bare TiN(100) surface, MoCl5 adsorbed on a full inhibitor layer of 1,3-diisopropylimidazol-2-ylidene (bound by IiPr → C9H15N2* + ½ H2; 1.7 per nm²), surface cell area 1.78 nm², p = 10 Pa / transition-state theory on rev-vdW-DF2//r²SCAN+rVV10 (remark: not checked against measurements; its electronic state is in doubt; with estimated vibrations) / log10 of the equilibrium fractional coverage by the intact molecule at 400 °C, ignoring reactions: 0.0
dried amorphous SiO2, with strained, exposed Si and 1.4 free OH per nm², reaction O-H* + HfCl4 → O-HfCl3* + HCl, 1.45 nm² cell, gas at 10 Pa / transition-state theory on r²SCAN+rVV10 (remark: this method missed its lab check on sticking probabilities; a lower path may exist; one patch of a glass that a learned potential made; the slab has a lower form; with estimated vibrations) / log10 of the site-normalised net rate (s⁻¹) at 150 °C, parallel reactions not considered: 2.7 / log10 of the site-normalised net rate (s⁻¹) at 250 °C, parallel reactions not considered: 2.5 / log10 of the site-normalised net rate (s⁻¹) at 350 °C, parallel reactions not considered: 2.0 / log10 of the site-normalised net rate (s⁻¹) at 450 °C, parallel reactions not considered: 1.7
amorphous Si3N4 with 4.3 NH2 and 4.3 NH per nm², carrying the product of N-H* + CoCp2 → N-Co(C5H5)* + CpH, H2 adsorbed, 1.16 nm² periodic slab model / optB88-vdW//r²SCAN+rVV10 (remark: not checked against measurements; a bond of the adsorbed molecule is much longer than in the gas; includes a rearrangement of the surface; one patch of a glass that a learned potential made; the precursor's own reaction is doubtful; the reference surface relaxed to a lower form; the slab has a lower form) / molecular adsorption energy (negative if bound): -0.27 eV
a-HfO2 slab with 6.7 surface OH per nm², reaction O-H* + Hf(NO3)4 → O-Hf(NO3)3* + HNO3 at a full inhibitor layer of bis(dimethylamino)dimethylsilane (bound by SiMe2(NMe2)2 + H* → SiC4H12N* + C2H7N; 1.7 per nm²), 1.19 nm² periodic slab model / optB88-vdW//r²SCAN+rVV10 (remark: not checked against measurements; an unconfirmed saddle; one patch of a glass that a learned potential made) / apparent activation energy relative to the separated reactants: -1.09 eV / shift of the transition-state energy by the inhibitor, inhibited less uninhibited surface, each at its best site: 0.43 eV
bare W(110), reaction [C4H9S]* + AlEt3 → Et* + [C4H9S]AlEt2 (AlEt3 = triethylaluminium) at a full inhibitor layer of butanethiol (bound by BuSH → C4H9S* + ½ H2; 6.1 per nm²), 1.48 nm² cell / optB88-vdW//r²SCAN+rVV10 (remark: not checked against measurements; an inhibitor lifts off the surface, over an unknown barrier; from a constrained structure, not a true saddle) / apparent activation energy relative to the separated reactants: 3.88 eV / activation energy from the adsorbed state: 4.55 eV
O-precovered Mo(110) (θ = 0.5 ML, threefold hollows, 2×1 structure), MoO2Cl2 adsorbed on a full inhibitor layer of butanethiol (bound by BuSH → C4H9S* + ½ H2; 5.0 per nm²), 1.82 nm² periodic slab model / optB88-vdW//r²SCAN+rVV10 (remark: not checked against measurements) / molecular adsorption energy (negative if bound): -0.79 eV
clean (0001) surface of ruthenium, tris(tert-butoxy)(hydroxy)silane adsorbed on a full inhibitor layer of butanethiol (bound by BuSH → C4H9S* + ½ H2; 5.7 per nm²), 1.57 nm² periodic slab model / transition-state theory on optB88-vdW//r²SCAN+rVV10 (remark: not checked against measurements; with estimated vibrations) / lg(k_des/s⁻¹), molecular desorption, T = 150 °C: 9.4 / lg(k_des/s⁻¹), molecular desorption, T = 250 °C: 11.4 / lg(k_des/s⁻¹), molecular desorption, T = 350 °C: 12.7
amorphous WO3 with 4.1 OH per nm² (a model of tungsten's native oxide), carrying the product of MoF6 → MoF5* + F*, reaction MoF5* + H2 → MoHF4* + HF, surface cell area 1.46 nm², p = 10 Pa / transition-state theory on rev-vdW-DF2//r²SCAN+rVV10 (remark: not checked against measurements; a higher saddle may lie on the way; an unconfirmed saddle; one patch of a glass that a learned potential made; the precursor's own reaction is doubtful) / Arrhenius Ea of the reaction from the adsorbed state at 250 °C: 1.63 eV / log10(k/s⁻¹) from the adsorbed state at 250 °C: -5.1 / log10 of the reaction probability at 250 °C: -18.3
clean (111) surface of copper, tricarbonyl(1,3-cyclohexadiene)ruthenium adsorbed on a full inhibitor layer of 3-hexyne (bound by hexyne → C6H9* + ½ H2; 2.7 per nm²), less one molecule per cell,, surface cell area 1.48 nm², p = 10 Pa / transition-state theory on optB88-vdW//r²SCAN+rVV10 (remark: not checked against measurements; the inhibitors move aside, over an unknown barrier; with estimated vibrations) / log10 of the equilibrium fractional coverage by the intact molecule at 250 °C, ignoring reactions: -5.4
OH-terminated wz-CoO(0001), 5.7 bridge-bonded OH per nm², a model for cobalt's native oxide, reaction HfCl4 → HfCl3* + Cl* at a full inhibitor layer of (dimethylamino)trimethylsilane (bound by SiMe3(NMe2) + H* → SiC3H9* + C2H7N; 2.8 per nm²), 1.40 nm² periodic slab model / r²SCAN+rVV10 (remark: not checked against measurements) / apparent activation energy relative to the separated reactants: 1.08 eV / activation energy from the adsorbed state: 1.42 eV / shift of the transition-state energy by the inhibitor, inhibited less uninhibited surface, each at its best site: 3.84 eV
a-Al2O3 slab with 7.2 surface OH per nm², WOCl4 adsorbed on a full inhibitor layer of (dimethylamino)trimethylsilane (bound by SiMe3(NMe2) + H* → SiC3H9* + C2H7N; 2.7 per nm²), 1.11 nm² periodic slab model / transition-state theory on optB88-vdW//r²SCAN+rVV10 (remark: not checked against measurements; one patch of a glass that a learned potential made; the slab has a lower form; with estimated vibrations) / activation energy for molecular desorption from the Arrhenius equation at 400 °C: 0.74 eV / lg(k_des/s⁻¹), molecular desorption, T = 250 °C: 9.6 / lg(k_des/s⁻¹), molecular desorption, T = 400 °C: 11.2 / lg(k_des/s⁻¹), molecular desorption, T = 550 °C: 12.2
silicon (100) surface, 2×1 dimer reconstruction, with one hydrogen atom on each dimer atom, reaction SnCl4 → SnCl3* + Cl*, surface cell area 1.18 nm², p = 10 Pa / transition-state theory on r²SCAN+rVV10 (remark: this method missed its lab check on sticking probabilities; an approximate top, which may be no true saddle; the product can fall back, so it assumes a further step that takes 1 s; with estimated vibrations) / log10 of the site-normalised net rate (s⁻¹) at 150 °C, parallel reactions not considered: -11.7 / log10 of the site-normalised net rate (s⁻¹) at 250 °C, parallel reactions not considered: -9.3 / log10 of the site-normalised net rate (s⁻¹) at 350 °C, parallel reactions not considered: -7.7 / log10 of the site-normalised net rate (s⁻¹) at 450 °C, parallel reactions not considered: -7.2
disordered RuO2 layer on Ru(0001), with 3.8 OH per nm² (a model of ruthenium's native oxide), reaction O-H* + HfCpCl3 → O-Hf(C5H5)Cl2* + HCl (HfCpCl3 = trichloro(cyclopentadienyl)hafnium), 1.57 nm² periodic slab model / RPBE//r²SCAN+rVV10 (remark: not checked against measurements; its electronic state is in doubt; one patch of a glass that a learned potential made; other bonds change too) / net reaction energy with reactants and products at infinite separation: 1.26 eV